When an O atom (bonded to 2 In and 2 Ga; 3.05 Å from the defect) at an O vacancy (charge 0; the missing O was bonded to 3 Ga; nearest metals Ga at 1.5 Å, Ga at 1.6 Å, Ga at 2.4 Å, In at 3.4 Å and Ga at 3.4 Å) in a-InGaO (In:Ga = 1:1) is calculated with LAK on r²SCAN geometries (remark: such values missed their lab check; a learned potential made the glass), the electric quadrupole coupling constant C_Q of the O-17 nucleus is 2.80 MHz.
When TiO2 [P42/mnm] (rutile-type structure, in tension along [001], other stresses relaxed) is calculated with r2SCAN (remark: past the first instability in r2SCAN), the shortest interatomic distance d(Ti–O) at the highest stress for pairs that were neighbours before straining is 1.82 Å and the d_max(Ti–O) at peak stress over pairs that are neighbors at zero strain is 2.32 Å.
We ran r2SCAN on Pd at the symmetric [11̄00] tilt grain boundary with (112̄2) boundary plane in hcp Ru (most stable site, solute coverage of 1 atom per 0.95 nm²) and found that its shortest Pd-Ru distance from the solute is 2.65 Å, its Bader partial charge of the Pd impurity atom is -0.29 e and its Pd solute Voronoi volume is 14.6 Å³.
When a substrate-free layer, 2.14 nm thick, parallel to the (001) plane of tetragonal Ru₂Al₃ intermetallic [I4/mmm] (15-atomic-layer slab, both surfaces Al-terminated, unrelaxed spacing of 1.26 Å to the subsurface Ru layer, T = 300 K, transport along [010]) is calculated with r2SCAN (remark: not checked against measurements), the ballistic conductance divided by width (Gb/W) is 13.4 G₀/nm, the Sharvin conductance per unit cross section GSh/A is 0.486 ×10¹⁵ S/m², the specific ballistic conductance (G/A) divided by its bulk value is 0.995 and the conductivity normalised by its bulk value at the same constant τ is 1.05.
We ran r²SCAN+rVV10 on the reaction La-O + HBr → La-Br + H-O of one molecule with one La-O bond in amorphous LaAlO3 (at one 2.67 Å bond picked as typical, with the attacked La bonded to 7 O, and the leaving O to 1 Al and 3 La at angles of 100°, 102° and 103° to the bond) (remark: this method missed its lab check on reaction energies; a learned potential made the glass; other bonds change too; the search is unsure in glasses with a metal; the molecule falls apart with no barrier; includes a lasting rearrangement of the glass) and found that its energy change on reaction, starting from the free gas and the gas-free glass (negative when favoured) is 0.25 eV.
When an In atom (with a share of the trapped electrons; neighbours O at 2.16, 2.21, 2.22, 2.30 and 2.38 Å; nearest metal Ga at 2.72 Å; 2.41 Å from the defect) at an O vacancy (charge 0; the missing O was bonded to 2 In and 1 Ga; nearest metals Ga at 1.5 Å, In at 2.4 Å, In at 2.5 Å, Zn at 2.9 Å and Ga at 2.9 Å) in a-InGaZnO (In:Ga:Zn = 2:3:1) is calculated with r²SCAN ΔSCF (remark: not checked against measurements; a learned potential made the glass), the core-electron binding energy shift ΔCEBE of In 3d from the In mean in the defect-free film is -0.72 eV.
We ran r2SCAN on a Zn atom (bonded to 4 O; 3.59 Å from the defect) at interstitial H (charge +1; as a hydroxyl; nearest metals In at 2.5 Å, Zn at 2.5 Å, Zn at 2.5 Å, Ga at 2.8 Å and Zn at 3.1 Å) in amorphous InGaZnO₄ (a-InGaZnO₄) (remark: not checked against measurements; a learned potential made the glass; without the cell's charged background, about 0.2 eV higher per unit of positive charge; with the core hole its sign may differ) and found that its Zn 1s binding energy shift without final-state effects, relative to the Zn average in the defect-free film is 0.09 eV and its initial-state contribution to the Zn 1s binding energy shift, referenced to the same atom with no defect present is 0.05 eV.
We ran PBEsol on the band of the torsion of CH3 bonded to two Mo and Pt (mixed with the symmetric Mo-C stretch of CH3 bonded to two Mo and Pt; one mode per cell) at the reacting site after the step Pt(MeCp)Me3 → Pt(MeCp)Me2* + Me* on clean (110) surface of molybdenum (cell covering 1.1 square nanometres) (remark: not checked against measurements; other bonds also changed, which the equation doesn't show; the product may have lower forms) and found that its IR intensity per cell with the field normal to the surface is 0.1 km/mol.
When a Ga atom (neighbours O at 1.82, 1.84 and 1.87 Å; nearest metal Ga at 2.54 Å; 1.95 Å from the defect) with the most spin in its sphere at an O vacancy holding one H (charge 0; as H on metal; the missing O was bonded to 3 Ga; nearest metals Ga at 1.6 Å, Ga at 2.0 Å, Ga at 2.1 Å, Zn at 3.2 Å and Zn at 3.3 Å) in a-GaZnO (Ga:Zn = 1:1) is calculated with r2SCAN (remark: not checked against measurements; a learned potential made the glass; it may ionize in a larger cell; this method's Ga and In couplings were 30 to 70% too small in two measured radicals; the isotropic part lacks core polarization; this form is never the stable one in HSE06), the ⁶⁹Ga isotropic hyperfine coupling constant is 1661 MHz, the ⁶⁹Ga hyperfine tensor eigenvalue closest to zero is 1595 MHz, the intermediate-magnitude principal value of the ⁶⁹Ga hyperfine tensor is 1597 MHz and the ⁶⁹Ga HFC tensor principal value of greatest magnitude is 1791 MHz.
When the reaction O-Sn(NMe2)3* + H2O → O-Sn(NMe2)2(OH)* + HNMe2 (co-reactant's ligand exchange; following O-H* + Sn(NMe2)4 → O-Sn(NMe2)3* + HNMe2; the grafted Sn is bonded to two O of the surface) on monoclinic HfO₂(1̄11) ALD starting surface with 2.3 terminal hydroxyls and 2.3 bridging hydroxyls (OH) per nm² (cell cross-section 1.31 nm² parallel to the surface) is calculated with transition-state theory on rev-vdW-DF2//r²SCAN+rVV10 (remark: r2SCAN+rVV10 missed its lab check on barriers; a higher saddle may lie on the way; the barrier may be largely the molecule's release from another site), the log10 r (r in s⁻¹ per free site), from the gas phase at 1 Torr and 300 °C is 2.5, the log10 r (r in s⁻¹ per free site), from the gas phase at 1 Torr and 400 °C is 2.5, the log₁₀ of the first-order rate constant for reaction from the adsorbed state, in s⁻¹, at 100 °C is -1.3, the log₁₀ of the first-order rate constant for reaction from the adsorbed state, in s⁻¹, at 200 °C is 1.9, the log₁₀ of the first-order rate constant for reaction from the adsorbed state, in s⁻¹, at 300 °C is 3.9 and the log₁₀ of the first-order rate constant for reaction from the adsorbed state, in s⁻¹, at 400 °C is 5.4.
We ran RPBE on cubic gallium antimonide GaSb [F4̄3m] (stretched along [111] with all other stress components relaxed to a constant 4 GPa hydrostatic pressure, stress and strain in excess of their hydrostatic values) (remark: not checked against measurements) and found that its tensile σ_ideal (first true-stress peak) is 11.8 GPa and its engineering tensile strain at peak stress is 22.5 %.
We ran r²SCAN+rVV10 on perovskite-phase BaTiO₃ with 2 gadolinium substituted for barium and 1 barium vacancy for every 8 formula units (most favorable arrangement found, cell and ions relaxed, space group P4mm, referred to pseudo-cubic axes a ≤ b ≤ c) (remark: not checked against measurements; functionals give different forms of the perovskite cell; includes local shifts around the defects) and found that its polar displacement parallel to a averaged over titanium sites is 0.000 Å, its average polar displacement of Ti along b is 0.000 Å and its mean polar displacement Δ_Ti along c is 0.283 Å.
When an O atom (bonded to 2 Ga and 1 Zn; 3.42 Å from the defect) at an O vacancy (charge +2; the missing O was bonded to 1 In, 2 Ga and 1 Zn; nearest metals Ga at 1.9 Å, Zn at 2.2 Å, In at 2.3 Å, Ga at 2.4 Å and Ga at 3.5 Å) in a-InGaZnO (In:Ga:Zn = 1:4:1) is calculated with r2SCAN (remark: not checked against measurements; a learned potential made the glass; includes a lasting rearrangement of the glass; without the cell's charged background, about 0.2 eV higher per unit of positive charge; with the core hole its sign may differ), the O 1s binding energy shift without final-state effects, relative to the O average in the defect-free film is -0.32 eV and the initial-state contribution to the O 1s binding energy shift, referenced to the same atom with no defect present is -0.07 eV.
When a complex of Ga substituting for Al and La substituting for Al in alpha-Al₂O₃ [R3̄c] (charge -1, spin 1/2, about C1 symmetry, nucleus: O with 3 Al at 1.82 to 1.94 Å, 1 Ga at 2.13 Å and 1 La at 2.80 Å, 2.13 Å from the atom with the most spin) is calculated with HSE06 (remark: this charge is never the stable one), the site-projected net spin of p character (PAW sphere) is 0.080 electrons.
When a complex of Al substituting for Si and F substituting for O in α-quartz SiO₂ (minimum-energy configuration at every charge state) is calculated with HSE06 (remark: the supercell may bias an open shell's anisotropy; not checked against measurements), the ε(+1/0) − E_VBM at ΔV/V = -1.5% (hydrostatic) is 0.103 eV, the ε(+1/0) − E_VBM at ΔV/V = +1.5% (hydrostatic) is 0.104 eV, the (+1/0) charge transition level above the VBM at -2% biaxial strain in the (001) plane is 0.090 eV, the (+1/0) charge transition level above the VBM at +2% biaxial strain in the (001) plane is 0.099 eV, the defect level E(+1/0) − Ev in the most stable orientation, uniaxially stressed along [100] to -1% strain is 0.113 eV and the defect level E(+1/0) − Ev in the most stable orientation, uniaxially stressed along [100] to +1% strain is 0.107 eV.
When the CH₃O adsorbate on Rh(111) with an existing adlayer of 1.9 C5H4Me per nm² (1.57 nm² of surface per periodic cell) is calculated with rev-vdW-DF2, the sum of net atomic Bader charges over the adsorbate is -0.46 e, the ΔΦ_ads is -0.14 eV and the upper end of the adsorbate's harmonic vibrational spectrum is 2968 1/cm.
When I adatom on Si-terminated tetragonal WSi₂(112) at a CO precoverage of 9.6 nm⁻² (1.24 nm² of surface per periodic cell) is calculated with rev-vdW-DF2 (remark: the surface itself rearranges; the layer rearranges into a lower form than its reference; the layer has a lower arrangement that the search missed; the search may have missed a lower arrangement of the layer; may include a further rebuilding of the surface; the layer is metastable), the sum of net atomic Bader charges over the adsorbate is -0.41 e, the ΔΦ_ads is -0.05 eV and the upper end of the adsorbate's harmonic vibrational spectrum is 141 1/cm.
We ran G0W0@ωB97X-D3(BJ)//ωB97X-D3(BJ) on gaseous Nb(SH)5 (name: pentakis(sulfanyl)niobium) (remark: not checked against measurements) and found that its binding energy of the occupied level numbered 1 from the HOMO, degenerate sets counted once is 9.2 eV, its binding energy of the occupied level numbered 2 from the HOMO, degenerate sets counted once is 9.8 eV, its binding energy of the occupied level numbered 3 from the HOMO, degenerate sets counted once is 10.1 eV, its binding energy of the occupied level numbered 4 from the HOMO, degenerate sets counted once is 10.2 eV, its binding energy of the occupied level numbered 5 from the HOMO, degenerate sets counted once is 10.9 eV and its binding energy of the occupied level numbered 6 from the HOMO, degenerate sets counted once is 11.7 eV.
When an O atom (bonded to 2 Ga and 2 Zn; to 2 Ga and 1 Zn without the defect; 3.16 Å from the defect) at an O vacancy holding one H (charge +1; as H on metal; the missing O was bonded to 2 In, 1 Ga and 1 Zn; nearest metals In at 2.0 Å, Zn at 2.1 Å, In at 2.4 Å, Ga at 3.0 Å and Ga at 3.3 Å) in a-InGaZnO (In:Ga:Zn = 1:3:2) is calculated with HSE06 on r²SCAN geometries (remark: such values missed their lab check; a learned potential made the glass; the sign means little, as η is near 1), the electric quadrupole coupling constant C_Q of the O-17 nucleus is -1.78 MHz.
We ran HSE06 on r²SCAN geometries on an In atom (bonded to 6 O; 3.82 Å from the defect) at an O vacancy holding two H (charge +2; as one H on metal and a hydroxyl; the missing O was bonded to 2 In and 2 Ga; nearest metals Ga at 1.8 Å, Ga at 1.9 Å, In at 2.7 Å, In at 3.2 Å and Ga at 3.5 Å) in a-InGaO (In:Ga = 2:1) (remark: such values missed their lab check, which had only other elements; a learned potential made the glass; includes a lasting rearrangement of the glass; the sign means little, as η is near 1) and found that its C_Q (e²qQ/h) of ¹¹⁵In is -160 MHz.
When Y on Hf's site next to a vacancy of O in HfSiO4 [I41/amd] (charge -1, atom: Y with 7 O at 2.22 to 2.40 Å, part of the defect) is calculated with r2SCAN, the Y Bader charge q (ground state) is 2.24 e.
We ran r2SCAN on Te substituting for O in bixbyite In₂O₃ [Ia3̄] (minimum-energy configuration at every charge state) (remark: not checked against measurements) and found that its relaxation volume (charge state +2, electron reservoir at the VBM) is 24.1 Å³, its ΔV_rel (q = +2, EF = EC) is 34.9 Å³, its biaxial strain coefficient of the defect formation energy ((001) plane, tensile positive), lowest value over all orientations, charge state +2, Fermi energy at the valence-band edge is -331 meV/%, its upper bound over defect orientations of the formation energy change per unit tensile biaxial strain in the (001) plane, charge +2, Fermi level at VBM is -126 meV/%, its strain derivative of the defect formation energy for uniaxial stress along [110] (tensile strain positive), charge state +2, EF at the VBM, minimum over defect orientations is -149 meV/% and its strain coefficient of the formation energy (tension positive) for uniaxial loading along [110] with free lateral relaxation, most positive over orientations, charge +2, Fermi level at EV is -19 meV/%.
When an O vacancy near the interface of amorphous HfO₂ on monolayer MoS₂ (3.1 Å into the amorphous HfO2 from interface 1, total charge +2, reaction: among the atoms of H in the O vacancy + H on a nearby anion, a step that breaks O-H and forms Hf-H, O-H and O-H) is calculated with r²SCAN+rVV10 + harmonic transition-state theory (remark: one path at one site in one model; a more direct path may be much lower; only H's modes are counted, with one too many at the saddle; no tunnelling; not checked against measurements), the forward kinetic isotope effect, kH/kD, at 125 °C is 1.8, the forward kinetic isotope effect, kH/kD, at 400 °C is 1.4, the kinetic isotope effect on the reverse rate constant, kH/kD, at 125 °C is 1.1 and the kinetic isotope effect on the reverse rate constant, kH/kD, at 400 °C is 1.0.
We ran optB86b-vdW on r²SCAN geometries on Ir substituting for W in hexagonal tungsten carbide WC [P6̄m2] (rich limits from the elemental reference phases or the onset of spontaneous vacancy formation, neglecting secondary compound phases) (remark: not checked against measurements) and found that its solution energy of Ir under W-rich conditions, relative to bulk Ir is 1.96 eV and its solution energy of Ir under C-rich conditions, relative to bulk Ir is 1.47 eV.
We ran HSE06 on the Ni interstitial in cubic ordered Mg₀.₂₅Zn₀.₇₅Se [P4̄3m] (ordered phase of the alloy) (remark: a lower state may be missing; less sure for a partly filled d or f shell; a charge may not be stable; the host's gap may be too narrow; this method missed its lab check) and found that its transition level ε(+/2+) measured from the VBM is 0.30 eV and its transition level ε(+/2+) measured down from the CBM is 2.34 eV.
We ran HSE06-D3(BJ)//r²SCAN+rVV10 on the reaction MgCl2* + NMe3(g) → MgCl2(NMe3)* at a top Mg atom (originally bonded to 5 O) on bare (100) facet of MgO (simulation cell with a 1.41 nm² cross-section parallel to the surface) (remark: not checked against measurements; a state may be metastable) and found that its reaction energy of the ligand's uptake is -0.85 eV.
We ran r2SCAN on dissolved Be in Ta [Im-3m] (remark: this method missed its lab check on differences between solutes) and found that its equilibrium activation energy for diffusion by the vacancy mechanism, relative to its most stable site is 3.62 eV.
We ran r2SCAN on a complex of Al substituting for Sc and a Sc vacancy defect in C-type Sc₂O₃ (charge 0, C1 symmetry, local vibrational mode: the highest of 2 found about its light atoms, mainly a stretch of O-O) (remark: its lab check passed, but had no case like this) and found that its harmonic frequency is 1151 1/cm, its ¹⁸O-labelled mode wavenumber in the harmonic approximation (label replacing the ¹⁶O of the defect) is 1118 1/cm and its ω_harm (¹⁶O → ¹⁸O at an O 1.33 Å from the defect O) is 1119 1/cm.
When the ligand redistribution MoO₂(C₂H₅)Cl(g) + Zn(C₂H₅)₂(g) → MoO₂(C₂H₅)₂(g) + Zn(C₂H₅)Cl(g) is calculated with ωB97M-V//ωB97X-D3(BJ) (remark: not checked against measurements), the heat of reaction ΔH at 298 K is -28.4 kJ mol⁻¹, the molar Gibbs energy change on reaction at 100 °C and a pressure of 1 bar is -24.1 kJ mol⁻¹, the molar Gibbs energy change on reaction at 200 °C and a pressure of 1 bar is -23.0 kJ mol⁻¹, the molar Gibbs energy change on reaction at 300 °C and a pressure of 1 bar is -22.0 kJ mol⁻¹ and the molar Gibbs energy change on reaction at 400 °C and a pressure of 1 bar is -21.0 kJ mol⁻¹.
When a complex of O substituting for As and O substituting for As in zinc blende GaAs (charge +2, C2v symmetry, local vibrational mode: the 6th highest of 6) is calculated with r2SCAN (remark: may lie within the host's longitudinal optical band), the fractional contribution of one of the defect's two oxygen atoms to the kinetic energy of the mode is 0.23, the E_kin(atom)/E_kin(mode) for the other of the two O atoms in the defect is 0.22, the kinetic energy fraction of the mode localized on a Ga neighbor at 1.99 Å from the defect O is 0.11, the fraction of the mode's kinetic energy on a Ga atom 2.02 Å from the defect's O atom (larger fraction of 2 such atoms) is 0.06, the fraction of the mode's kinetic energy on a Ga atom 2.02 Å from the defect's O atom (smaller fraction of 2 such atoms) is 0.06 and the fraction of the mode's kinetic energy on a Ga atom 2.03 Å from the defect's O atom (larger fraction of 2 such atoms) is 0.06.
We ran optB86b-vdW on r²SCAN geometries on the Ge interstitial in orthorhombic titanium silicide TiSi [Pnma] (remark: not checked against measurements; it pushes an atom of Si off its site) and found that its Ge defect formation energy (reference: elemental bulk Ge) is 4.10 eV.
When the reaction WCl5 → WCl4* + Cl* (dissociative adsorption) on adsorbate-free Re(0001) (cell cross-section 1.05 nm² parallel to the surface) is calculated with RPBE//r²SCAN+rVV10 (remark: not checked against measurements), the E_ads before reaction (negative = bound) is -2.36 eV, the ΔE_rxn from the separated reactants to the product is -2.31 eV and the energy of reaction from isolated reactants to product, at the best site identified is -2.86 eV.